DFT results

r²SCAN gives Ag3Au2Y3 in P-62m, No. 189 (uniaxially strained by +3% along [11-20]) an average volume per atom of 22.9 Å³ per atom.

GGA-PBEsol predicts that NiBa3O4 in R-3c, No. 167 (-0.5% (0001) biaxial strain) has an average volume per atom of 17.7 Å³ per atom.

optPBE-vdW predicts that SnCo2Fe in P4/mmm, No. 123 (-0.8% (001) biaxial strain) has an average volume per atom of 13.5 Å³ per atom.

r²SCAN gives Al2CuRuCo in P4mm, No. 99 an average volume per atom of 12.3 Å³ per atom.